First-principles data

PBE gives Li2ScTaS4 (#10) (uniaxial [010] strain of +3%) an electronic density of states near the Fermi level (within about 0.2 eV) of 0.373 states/eV per atom, an energy relative to the unstrained structure of 5.805 meV atom⁻¹ and a σ (uniaxial, tension positive) of 3.619 GPa.